Calculated properties

Crystal & Symmetry & Theory & Result \\
\hline
Sr₂ZnSi₂ & C2/m & DFT-r2SCAN & mean Bader charge (Sr) 1.34 e; mean Bader charge (Zn) -0.36 e; mean Bader charge (Si) -1.16 e \\
SrGa₂Si₂O₈ feldspar & - & DFT-r2SCAN & mean Bader charge (Sr) 1.71 e; mean Bader charge (Ga) 2.01 e; mean Bader charge (Si) 3.32 e; mean Bader charge (O) -1.55 e \\